First-principles data

CuBiO2 (Immm), phosphorus on the oxygen site, 1 out of 16 by r2SCAN+rVV10 → net spin magnetisation per cell 1 μB, largest on-site spin moment 0.207 μB
(11-20) MgBeZn2Te4 surface (P3m1), d_slab = 6.4 Å by HISS → theoretical smallest valence-to-conduction band gap at the same k-point 3.119 eV
(11-20) YAlCO surface (P6_3mc), d_slab = 6.9 Å by DFT-HSE06 → VBM depth below vacuum 3.9 eV
CaPdGa2Ge (I4mm) by DFT-r2SCAN → average DOS within approximately ±0.4 eV of the Fermi level 0.291 states/eV per atom
MgPt2In (I4/mmm) by OFR2 → average DOS within approximately ±0.4 eV of the Fermi level 0.301 states/eV per atom
Ca5PdAu4, (110)-oriented slab, approximately 8 Å thick by optPBE-vdW → average DOS within approximately ±0.2 eV of the Fermi level 0.609 states/eV per atom
FeAl (Pm-3m), Pt substituting for Fe, 25% Pt by r2SCAN+rVV10 (remark: doubtful: the cells may be in different spin or electronic states, so their differences needn't come from the stated change) → average DOS within approximately ±0.4 eV of the Fermi level 0.672 states/eV per atom, spin polarisation of the electronic states near the Fermi level -50.22 %, net spin magnetisation per cell 5.926 μB, largest on-site spin moment 2.198 μB
HfSnS2Te2 (Cm), neutral tin monovacancy (next to 4 S and 2 Te), 36-atom cell, μi = μi(pure element) by r2SCAN+SOC (remark: doubtful: it includes the strain energy of another functional's geometry) → formation enthalpy 1.9 eV
(100) BaSr3Pd surface (I4mm), d_slab = 12.1 Å by DFT-PBEsol → surface energy 0.4 J m⁻²
Ga3BP4 (P-4m2), zinc on the gallium site (site 2 of 2), 1 out of 12 by DFT-r2SCAN → substitution energy 0.7 eV
Sc3Pt2Zn9 (C2/m) by DFT-r2SCAN → lattice constant a 13.28 angstrom, b-axis lattice constant 8.527 angstrom, lattice constant c 4.172 angstrom
Pd2Au6Al, (100)-oriented slab, thickness ≈ 14 Å, indices referred to the ordered cell, Pt substituted for the outermost Au by vdW-DF3-opt2 → average DOS within approximately ±0.2 eV of the Fermi level 0.406 states/eV per atom
Ca2LaCu4Si4 (Immm) by DFT (LDA) → average DOS within approximately ±0.4 eV of the Fermi level 0.449 states/eV per atom
ZrNb2WN4 (P3m1) by DFT-PBEsol → average DOS within approximately ±0.4 eV of the Fermi level 0.317 states/eV per atom
Ti8C3N4 (C2/m), neutral N vacancy (site 2 of 3), 30-atom cell by HISS → average DOS within approximately ±0.4 eV of the Fermi level 0.357 states/eV per atom
HfMoN2 (P-6m2), neutral hafnium monovacancy, supercell of 32 atoms by DFT-r2SCAN → average outward movement of the atoms coordinating the defect site 0.063 angstrom, displacement d_max of the most displaced host atom 0.685 angstrom